crystal	symmetry	case	functional	remark	result
bare Ta(110) slab	-	C atom (in C6H18N3Si; bonded to 3 H and N; 3.9 Å above the adsorbate-free surface's top heavy atom) of reacted SiH(NMe2)3 (split into C6H18N3Si (on Ta) and H (on Ta)), coverage 0.81 per nm²	RPBE ΔSCF on r²SCAN+rVV10 geometries	not checked against measurements; other products may be lower	chemical shift ΔEb of the C 1s core level, vacuum-referenced by adding the adsorbate-free surface's work function, relative to C bound to 3 H and N in an isolated HSi(NMe2)3 molecule -0.70 eV
AlN(0001) surface with three F atoms per four surface Al atoms	-	C atom (bonded to O and 2 C; one of 2 alike) of intact adsorbed acetylacetone (enol), coverage 1.00 per nm²	PBEsol ΔSCF on r²SCAN+rVV10 geometries	not checked against measurements; the slab has an unscreened polarization field; a bond of the surface opens; less sure, as electrons probably drifted into a level that the hole pulls down	C 1s XPS chemical shift vs. C bonded to O and 2 C in gaseous acetylacetone, C–O 1.25 Å, C–C 1.43–1.50 Å 0.73 eV
bare RuAl(110)	-	C atom (bonded to H and 2 C, and to Ru of the surface) of intact adsorbed (2,4-dimethylpentadienyl)(ethylcyclopentadienyl)ruthenium, coverage 1.00 per nm²	RPBE ΔSCF on r²SCAN+rVV10 geometries	not checked against measurements; partly dissociated, with a bond stretched by over 18%	core-level C 1s binding-energy shift (relative to C bonded to H, 2 C and Ru in gaseous Ru(EtCp)(dmpd), 1.43, 1.43 and 2.18 Å from its heavy neighbours, after adding the adsorbate-free surface's work function) -1.17 eV
(110) surface of molybdenum with a 2×1 superstructure of oxygen in threefold hollows at half-monolayer coverage	-	C atom (in C13H17HfO; bonded to 3 C and Hf; one of 2 alike) of reacted Hf(MeCp)2Me(OMe) (split into C13H17HfO (on Mo and O) and CH3 (on Mo)), coverage 0.55 per nm²	PBEsol ΔSCF on r²SCAN+rVV10 geometries	not checked against measurements; other products may be lower	core-level C 1s binding-energy shift (relative to C bonded to 3 C and Hf in gaseous Hf(MeCp)2Me(OMe), after adding the adsorbate-free surface's work function) 0.03 eV
α-cristobalite SiO2(101) with 4.9 OCH3 per nm²	-	C atom (in C2H5S; bonded to 3 H and C) of reacted EtSH (split into C3H8S (with CH3 from the slab, with no bond to the surface) and H (on O)), coverage 0.61 per nm²	HSE06 ΔSCF on r²SCAN+rVV10 geometries	not checked against measurements; other products may be lower	C 1s BE shift referenced to C with 3 H and one C as bonded neighbours in ethanethiol vapour -1.03 eV
clean C54-TiSi2(001) slab	-	C atom (bonded to 3 H and N; one of 8 alike) of intact adsorbed Ti(NMe2)4, coverage 0.64 per nm²	PBEsol ΔSCF on r²SCAN+rVV10 geometries	not checked against measurements; the thin slab distorts; the surface is metastable, as it has a lower form; partly dissociated, with a bond stretched by over 18%	core-level C 1s binding-energy shift (relative to C bonded to 3 H and N in gaseous Ti(NMe2)4, a mean over 8 such atoms, after adding the adsorbate-free surface's work function) -1.53 eV
bare Ge(100) slab with p(2×2) dimer buckling	-	C atom (bonded to H and 2 C; one of 4 alike) of intact adsorbed benzene, coverage 0.78 per nm²	r²SCAN ΔSCF on r²SCAN+rVV10 geometries	not checked against measurements	core-level C 1s binding-energy shift (relative to C bonded to H and 2 C in gaseous C6H6) -1.54 eV; initial-state part of the C 1s shift (relative to C bonded to H and 2 C in gaseous C6H6) 0.59 eV; final-state (screening) part of the C 1s shift (relative to C bonded to H and 2 C in gaseous C6H6) -2.13 eV
hydroxylated α-Al2O3(0001) (15.3 bridging OH/nm²)	-	C atom (in a molecule with no bond to the surface; bonded to N and 2 C; C-N 1.37 Å, C-C 1.40 to 1.41 Å) of intact adsorbed benzotriazole, coverage 0.73 per nm²	r²SCAN ΔSCF on r²SCAN+rVV10 geometries	not checked against measurements	core-level C 1s binding-energy shift (relative to C bonded to N and 2 C in gaseous benzotriazole, 1.38, 1.40 and 1.41 Å from its heavy neighbours) -1.12 eV; initial-state part of the C 1s shift (relative to C bonded to N and 2 C in gaseous benzotriazole, 1.38, 1.40 and 1.41 Å from its heavy neighbours) -0.28 eV; final-state (screening) part of the C 1s shift (relative to C bonded to N and 2 C in gaseous benzotriazole, 1.38, 1.40 and 1.41 Å from its heavy neighbours) -0.84 eV
OH-terminated amorphous Ta2O5 (4.7 OH nm⁻²)	-	C atom (in C4H10AlO; bonded to 3 H and C; one of 2 alike) of the adsorbed product of the step O-H* + AlMe2(OiPr) → O-AlMe(OiPr)* + CH4, coverage 0.79 per nm²	r²SCAN ΔSCF on r²SCAN+rVV10 geometries	not checked against measurements; one small patch, and a learned potential made the glass; the surface is metastable, as it has a lower form; the product may have lower forms	C 1s binding energy minus that of C bonded to 3 H and one C in gaseous AlMe2(OiPr) -0.97 eV; initial-state part of the C 1s shift (relative to C bonded to 3 H and C in gaseous AlMe2(OiPr)) -0.27 eV; final-state part of the C 1s core-level shift relative to C bonded to 3 H and C in gas-phase AlMe2(OiPr) -0.70 eV
bare Ru(0001)	-	C atom (bonded to H, 2 C and Ru; one of 3 alike) of intact adsorbed (2,4-dimethylpentadienyl)(ethylcyclopentadienyl)ruthenium, coverage 0.99 per nm²	PBEsol ΔSCF on r²SCAN+rVV10 geometries	not checked against measurements; partly dissociated, with a bond stretched by over 18%	core-level C 1s binding-energy shift (relative to C bonded to H, 2 C and Ru in gaseous Ru(EtCp)(dmpd), a mean over 3 such atoms, after adding the adsorbate-free surface's work function) -0.15 eV
SiO2/4H-SiC(1-100) interface	-	C atom (bonded to 1 C at 1.50 Å and 3 Si at 1.92 to 1.98 Å; bonded to the added C; 1.4 Å into the 4H-SiC from the interface) at C on Si's site (charge +1; spin moment 1 μB; 2.3 Å into the 4H-SiC from the interface) in a stack	HSE06 ΔSCF	atoms' shifts narrowly missed their lab check; one small model of the interface; the mean of any spin-split line	ΔEB(C 1s) relative to the mean EB inside the 4H-SiC without the defect 1.63 eV
monoclinic HfO2	P21/c	C on O's site next to Ti on Hf's site, charge +2, on the O site with 3 Hf at 2.04 to 2.14 Å, atom: C with 2 O at 1.48 to 1.50 Å, 1 Ti at 1.98 Å and 2 Hf at 2.40 to 2.76 Å, part of the defect	r²SCAN ΔSCF	such values missed their lab check	ΔEB(C 1s) relative to C_i (q = +4) -6.18 eV; C 1s BE shift due to initial-state effects, relative to the C_i defect at q = +4 -5.18 eV; C 1s XPS shift due to final-state effects (referenced to interstitial carbon in the +4 charge state) -1.00 eV
bare Co(0001)	-	C atom (bonded to 3 H and N; one of 3 alike) of intact adsorbed NMe3, coverage 1.19 per nm²	r²SCAN ΔSCF on r²SCAN+rVV10 geometries	not checked against measurements	core-level C 1s binding-energy shift (relative to C bonded to 3 H and N in gaseous NMe3, after adding the adsorbate-free surface's work function) -0.66 eV; initial-state part of the C 1s shift (relative to C bonded to 3 H and N in gaseous NMe3, after adding the adsorbate-free surface's work function) 1.66 eV; final-state (screening) part of the C 1s shift (relative to C bonded to 3 H and N in gaseous NMe3, after adding the adsorbate-free surface's work function) -2.32 eV
hydroxyl-terminated bixbyite In2O3(111) with 3.4 bridging OH groups per square nanometer	-	C atom (in C9H17N2Zr; bonded to 3 H and N; 0.9 Å above the adsorbate-free surface's top heavy atom) of the adsorbed product of the step O-H* + ZrCp(NMe2)3 → O-Zr(C5H5)(NMe2)2* + HNMe2, coverage 0.56 per nm²	r²SCAN ΔSCF on r²SCAN+rVV10 geometries	not checked against measurements; the product may have lower forms	XPS chemical shift of C 1s relative to carbon bonded to 3 H and N in gaseous cyclopentadienyl tris(dimethylamino)zirconium -0.46 eV; initial-state part of the C 1s shift (relative to C bonded to 3 H and N in gaseous ZrCp(NMe2)3) 0.83 eV; final-state (screening) part of the C 1s shift relative to C bonded to 3 H and N in gaseous ZrCp(NMe2)3 -1.29 eV
adsorbate-free cubic-phase TaN(100) with structural distortion	-	C atom (bonded to 2 H, C and Al) of intact adsorbed AlEt3, coverage 0.65 per nm²	RPBE ΔSCF on r²SCAN+rVV10 geometries	not checked against measurements; the thin slab distorts; the surface is metastable, as it has a lower form; the slab is probably too thin, so it may be 0.4 eV off; the hole is probably overscreened in this small cell	core-level C 1s binding-energy shift (relative to C bonded to 2 H, C and Al in gaseous AlEt3, after adding the adsorbate-free surface's work function) -1.58 eV
4H-silicon carbide	-	aluminum–fluorine defect pair (Al_Si–F_i), 4H polytype, charge 0, on the Si site with 4 C at 1.88 to 1.89 Å, atom: C with 1 F at 1.46 Å and 3 Si at 1.86 to 1.88 Å, 1.5 Å from the defect	PBEsol ΔSCF on r²SCAN geometries	such values missed their lab check	C 1s BE shift referenced to the same crystallographic site in the pristine host 1.97 eV; C 1s core-level binding energy shift relative to the average over C sites in the perfect crystal 2.00 eV
diamond (carbon)	-	substitutional mercury (HgC), charge -2, atom: C with 3 C at 1.48 Å and 1 Hg at 1.94 Å, 1.9 Å from the defect	r²SCAN ΔSCF	such values missed their lab check; one k-point can split like atoms by about 0.3 eV	C 1s binding energy shift with respect to the pristine bulk -4.15 eV; initial-state component of the carbon 1s XPS chemical shift, referenced to the defect-free host -3.93 eV; final-state relaxation contribution to the C 1s BE shift from the perfect-lattice value -0.22 eV
TiN(111), with a full layer of O in the places of the next N, and H on one O in three	-	C atom (in C2H5Zn; bonded to 2 H, C and Zn) of the adsorbed product of the step O-H* + ZnEt2 → O-ZnEt* + C2H6, coverage 1.08 per nm²	PBEsol ΔSCF on r²SCAN+rVV10 geometries	not checked against measurements; an idealized termination; the product may have lower forms; the hole is probably overscreened in this small cell	core-level C 1s binding-energy shift (relative to C bonded to 2 H, C and Zn in gaseous ZnEt2, after adding the adsorbate-free surface's work function) -1.39 eV
β-Si3N4(0001) with 6.0 OH and 6.0 NH per nm²	-	C atom (in C10H31N5Ta, which has no bond to the surface; bonded to 3 H and N; one of 10 alike) of reacted Ta(NMe2)5 (turned into C10H31N5Ta (with H from the slab, with no bond to the surface)), coverage 0.67 per nm²	r²SCAN ΔSCF on r²SCAN+rVV10 geometries	not checked against measurements; the surface is metastable, as it has a lower form; other products may be lower	ΔEB(C 1s) relative to C bonded to 3 H and N in the free Ta(NMe2)5 molecule 1.21 eV; initial-state part of the C 1s shift (relative to C bonded to 3 H and N in gaseous Ta(NMe2)5) 1.76 eV; final-state (screening) part of the C 1s shift (relative to C bonded to 3 H and N in gaseous Ta(NMe2)5) -0.55 eV
hydroxyl-covered monoclinic ZrO2(-111) with a bridging OH density of 4.5 × 10¹⁴ cm⁻²	-	C atom (bonded to 3 H and In; 1.3 Å above the adsorbate-free surface's top heavy atom) of intact adsorbed InMe3, coverage 0.75 per nm²	PBEsol ΔSCF on r²SCAN+rVV10 geometries	not checked against measurements; a bond of the surface opens	shift in carbon 1s binding energy from that of carbon bonded to 3 H and In in trimethylindium vapour -1.34 eV
bare W(110) slab	-	C atom (in CH3; bonded to 3 H, and to 3 W of the surface) of the adsorbed product of the step GaMe3 → GaMe2* + Me*, coverage 0.88 per nm²	RPBE ΔSCF on r²SCAN+rVV10 geometries	not checked against measurements; the product may have lower forms	C 1s CLS (ref.: C bonded to 3 H and Ga in GaMe3 gas, WF of adsorbate-free surface added) -0.36 eV
adsorbate-free wurtzite-type ZnO(10-10)	-	C atom (in C3H7O; bonded to H, O and 2 C) of the adsorbed product of the step Ti(OiPr)4 → Ti(OiPr)3* + OiPr*, coverage 0.75 per nm²	r²SCAN ΔSCF on r²SCAN+rVV10 geometries	not checked against measurements; the product may have lower forms	core-level C 1s binding-energy shift (relative to C bonded to H, O and 2 C in gaseous Ti(OiPr)4) -0.85 eV; initial-state part of the C 1s shift (relative to C bonded to H, O and 2 C in gaseous Ti(OiPr)4) 0.22 eV; final-state (screening) part of the C 1s shift (relative to C bonded to H, O and 2 C in gaseous Ti(OiPr)4) -1.07 eV
amorphous Si2N2O with surface densities of 1.7 NH2, 3.4 OH and 3.4 NH per nm²	-	C atom (bonded to H, O and C, and to N of the surface) of intact adsorbed MeCHO, coverage 0.85 per nm²	r²SCAN ΔSCF on r²SCAN+rVV10 geometries	not checked against measurements; one small patch, and a learned potential made the glass; the surface is metastable, as it has a lower form; at best metastable, as a reacted form is lower	core-level C 1s binding-energy shift (relative to C bonded to H, O and C in gaseous MeCHO) -1.36 eV; initial-state part of the C 1s shift (relative to C bonded to H, O and C in gaseous MeCHO) 0.39 eV; final-state (screening) part of the C 1s shift (relative to C bonded to H, O and C in gaseous MeCHO) -1.75 eV
bare Cu(111) slab	-	C atom (in C6H6N; bonded to H and 2 C; one of 4 alike) of the adsorbed product of the step aniline → NHPh* + H* (aniline dissociates at a bond to H), coverage 1.14 per nm²	RPBE ΔSCF on r²SCAN+rVV10 geometries	not checked against measurements; the product may have lower forms	core-level C 1s binding-energy shift (relative to C bonded to H and 2 C in gaseous aniline, C-C 1.39 to 1.40 Å, after adding the adsorbate-free surface's work function) -1.02 eV